r²SCAN+U run on Co5RhO8 in R-3m, #166 finished: ratio of bulk to shear moduli (K/G) = 2.56, vl = 7.07 km s⁻¹, transverse wave speed cT = 3.58 km s⁻¹, Debye-averaged speed of sound = 4.01 km s⁻¹, Debye temperature (ΘD) = 558 K, minimal lattice thermal conductivity (k_min) = 1.7 W m⁻¹ K⁻¹
r2SCAN run on Ca2NiRh4B4 in Fmmm, #69 (remark: metallic, and in good metals electrons carry most of the heat) finished: ratio of bulk to shear moduli (K/G) = 1.71, vl = 6.49 km s⁻¹, transverse wave speed cT = 3.72 km s⁻¹, Debye-averaged speed of sound = 4.13 km s⁻¹, Debye temperature (ΘD) = 523 K, minimal lattice thermal conductivity (k_min) = 1.4 W m⁻¹ K⁻¹